Calculated properties

transition state of the gas-phase ligand exchange MoCp(CO)2(NO) + AlH3 → MoH(CO)2(NO) + AlH2Cp, step 1 of 2 on the singlet surface / ωB97X-D3(BJ) / r(Al–C) for the bond made in the reaction: 2.26 Å / Mayer bond order of the Al–C bond formed in the reaction: 0.40
gas-phase DEA pathway of RuF(NH2) with RuF⁻ as the ionic fragment and NH2 as the neutral fragment / r²SCAN-D4//ωB97X-D3(BJ) (remark: not checked against measurements) / thermochemical threshold at 0 K: 2.02 eV
*CH3Cl → *CH3 + *Cl over Ru(0001) / harmonic transition-state theory on r²SCAN+rVV10//rev-vdW-DF2 (remark: the same calculation in rev-vdW-DF2 missed its lab check on barriers) / lg(k_fwd/s⁻¹) at 200 °C: 6.9 / lg(k_fwd/s⁻¹) at 300 °C: 7.9 / lg(k_fwd/s⁻¹) at 400 °C: 8.6 / log10 of the reverse rate constant in s⁻¹ at 300 °C, per site at unit coverages: -10.9 / log10 of the reaction probability per gas-surface collision at 300 °C: -0.7
antipolar orthorhombic (Pbca) HfO2 where Al occupies 6.25% of the cation sites and the O sublattice has 1.56% compensating and 1.56% uncompensated vacancies, fully relaxed, single Hf30Al2O62 SQS / HSE06 on r²SCAN+rVV10 geometries (remark: not checked against measurements) / theoretical energy band gap (counting any defect levels): 2.37 eV
aqueous cleavage of the Si-Si bond of SiH2-SiH2 in the ring SiH2(SiH2)4 (a cluster model of amorphous silicon) by F⁻, with 3 extra explicit water molecules and 1 M etchant, via an associative route / ωB97M-V/SMD//B3LYP-D4 (remark: this method missed its lab check; no saddle was found, so a constrained structure stands in for it; in ωB97M-V/SMD it lies below a neighboring minimum, so is no barrier from that side) / ΔG‡ of TS2 (Si–Si scission, 25 °C) measured from the separated reactants: 67.0 kJ mol⁻¹ / free-energy change at 25 °C on going from the isolated reactants to the third transition state (formation of the Si-O bond): 69.7 kJ mol⁻¹
InGaZnO4 with an amorphous structure, O atom (bonded to 2 In and 1 Ga; to 3 In and 1 Ga without the defect; 3.70 Å from the defect) at an O vacancy (charge +2; the missing O was bonded to 3 In and 1 Ga; nearest metals In at 2.2 Å, Ga at 2.4 Å, In at 2.4 Å, In at 2.6 Å and Ga at 3.4 Å) / r²SCAN (remark: such values missed their lab check; a learned potential made the glass) / C_Q(¹⁷O): 4.73 MHz / η (EFG): 0.39
Ge(100)-(2×1), with one Br on each dimer atom, etch step (*Ge)2(*GeBr)GeBr + HBr(g) → (*Ge)2GeBr2 + *GeHBr (HBr breaking the Ge-Ge dimer bond), 1.28 nm² cell / HSE06-D3(BJ)//r²SCAN+rVV10 (remark: r2SCAN+rVV10 missed its lab check on barriers) / intrinsic activation barrier (referenced to the adsorbed reactants): 1.88 eV / transition-state energy relative to the separated reactants: 1.65 eV / energy barrier for the reverse reaction: 1.30 eV / overall energy barrier (largest rise from any state to a later one): 1.88 eV
polar orthorhombic (Pca21) Hf0.5Zr0.5O2 with Mg on 9.38% of the cation sites and compensating vacancies on 4.69% of the O sites, unstressed, one Zr15Hf14Mg3O61 special quasi-random structure, single-domain, long axis labelled 1, positive 3 along the polarization relative to the fluorite parent phase / HSE06 (remark: not checked against measurements) / 33 component of the piezoelectric strain tensor d: -0.9 pm/V / 31 component of the piezoelectric strain tensor d: 2.7 pm/V / 32 component of the piezoelectric strain tensor d: -2.5 pm/V / 15 component of the piezoelectric strain tensor d: 4.6 pm/V / 24 component of the piezoelectric strain tensor d: 16.0 pm/V / effective piezoelectric coefficient d33,f of a clamped film along c: -1.16 pm/V
gaseous GeMe(OH), name: hydroxo(methyl)germanium / ωB97M-V//ωB97X-D3(BJ) / energy change on structural relaxation of the cation after vertical ionization: -0.31 eV / energy of the optimised anion relative to the vertically formed anion: -0.13 eV
an isolated pair of neutral Ne and Ag atoms, lowest electronic state found, relative to the separate atoms / scalar-relativistic PBE0 (remark: not checked against measurements) / interatomic potential energy U(r) at r = 0.5 Å: 931.1 eV / interatomic potential energy U(r) at r = 0.6 Å: 519.9 eV / interatomic potential energy U(r) at r = 0.7 Å: 307.8 eV / interatomic potential energy U(r) at r = 0.8 Å: 190.4 eV / interatomic potential energy U(r) at r = 0.9 Å: 121.3 eV / interatomic potential energy U(r) at r = 1 Å: 78.55 eV
a free-standing (111) film of 5 cation layers cut from polar orthorhombic (Pca21) ZrO2, polar axis c, 1×2 cell, with 1 × (F⁻ added on the positive face and O replaced by F on the negative face) per 92 Å² cell / PBEsol on r²SCAN+rVV10 geometries (remark: not checked against measurements) / polymorph energy of the bulk from which the slab was cut, measured from the monoclinic (P21/c) bulk: 52.3 meV per cation / vacuum level difference between the polar faces (positive minus negative): -0.48 eV
the gas-phase dissociative electron attachment e⁻ + ReO3(OH) → ReO3⁻ + OH / r²SCAN-D4//ωB97X-D3(BJ) (remark: not checked against measurements) / thermochemical threshold at 0 K: 1.48 eV
amorphous In-Ga-Zn-O (In:Ga:Zn = 1:4:1), Ga atom (with a share of the trapped electrons; neighbours O at 1.90, 1.90 and 1.91 Å; nearest metal Ga at 2.46 Å; 1.57 Å from the defect) at an O vacancy (charge 0; the missing O was bonded to 1 In and 2 Ga; nearest metals Ga at 1.3 Å, Ga at 1.6 Å, In at 2.2 Å, In at 3.4 Å and Ga at 3.4 Å) / r²SCAN (remark: a learned potential made the glass) / s-electron gain inside the atomic sphere vs. the same atom with no defect: 0.09
amorphous In-Ga-Zn oxide (In:Ga:Zn = 1:2:1), Ga atom (bonded to 4 O; to 5 O without the defect; 3.21 Å from the defect) at interstitial H (charge +1; as a hydroxyl; nearest metals Zn at 2.4 Å, Ga at 2.4 Å, In at 2.4 Å, Ga at 2.8 Å and In at 2.8 Å) / LAK on r²SCAN geometries (remark: such values missed their lab check; a learned potential made the glass) / C_Q(⁷¹Ga): 25.1 MHz
loss of one Cl atom from adsorbed SiBrCl to the surface, forming SiBr* and Cl*, on Si-terminated TaSi2(10-12) / optB88-vdW//rev-vdW-DF2 (remark: not checked against measurements) / Δ_rE for separately adsorbed species: -0.64 eV
reaction Ti(N(CH3)2)4* → Ti(CH3NCH2)(N(CH3)2)3* + H* on Si-terminated C54-TiSi2(111) precovered with 17.6 Ti per nm², supercell area of 1.82 nm² / harmonic transition-state theory on rev-vdW-DF2 (remark: this method missed its lab check on clean surfaces' barriers; the barrier may be too high, as the path starts above the reactants' lowest state; the program warned about an electronic state; may be too fast, as any rise to the separated fragments isn't counted) / log10 of the reaction probability per gas-surface collision at 300 °C: 0.0